According to r2SCAN+D3(BJ), CuP₂SbSe₆ (space group C2, no. 5) has an E_form of -0.16 eV/atom. According to MACE-MPA-0 (machine-learned potential), half-Heusler ZrCoSb (space group F-43m) has an E_form of -0.71 eV/atom. At the WC level, PtPd₂Co₃Si₃ (space group Amm2, no. 38) (remark: doubtful: it includes the strain energy of another functional's geometry) shows an E_form of -0.54 eV/atom. According to r²SCAN, Pd₄B₃ (space group C2/c, no. 15) (remark: doubtful: it includes the strain energy of another functional's geometry) has an E_form of -0.05 eV/atom. At the rev-vdW-DF2 level, Rh₂Au₂CS (space group P4mm, no. 99) shows an E_form of 0.66 eV/atom. According to PET-OMAD-S (machine-learned potential), Ge₂BiSb₃Te₈ (space group R3m, no. 160) (remark: doubtful: it includes the strain energy of another functional's geometry) has an E_form of -0.12 eV/atom. According to SCAN, Fe2CoPt3Ni2 (space group Pmm2) (remark: doubtful: it includes the strain energy of another functional's geometry) has an E_form of -0.34 eV/atom. At the GGA-PBEsol level, Sr₂SnTiO₆ (space group P4/mmm, no. 123) shows an E_form of -2.79 eV/atom. According to GGA-PBEsol, ordered SnZr₀.₅Ti₀.₅O₃ (space group Amm2, no. 38) (remark: doubtful: it includes the strain energy of another functional's geometry) has an E_form of -2.40 eV/atom. At the GGA-PBE level, NiFe (space group Pm3̄m, no. 221) shows an E_form of 0.08 eV/atom. At the r²SCAN level, La₂Pd₃IrPb₄ (space group P4mm, no. 99) (remark: doubtful: it includes the strain energy of another functional's geometry) shows an E_form of -0.56 eV/atom. At the MACE-MPA-0 (machine-learned potential) level, ordered Ta₀.₅Nb₀.₅SeTe (space group P3m1, no. 156) (remark: doubtful: it includes the strain energy of another functional's geometry) shows an E_form of -0.62 eV/atom.